DFT results

Formula, Space group, Theory, Result
AuIn, #156, DFT-PBEsol, mass density 11.57 g/cc; mean NN distance 2.757 Å; a-axis lattice constant 3.696 Å; lattice constant c 7.563 Å; avg. NN distance at the Au site (12 neighbors) 3.219 Å
HfTaSi₂, #47, DFT-PBEsol, mass density 10.68 g/cc; mean NN distance 2.641 Å; a-axis lattice constant 3.689 Å; lattice parameter b 3.779 Å; lattice constant c 4.634 Å; avg. NN distance at the Hf site (12 neighbors) 2.864 Å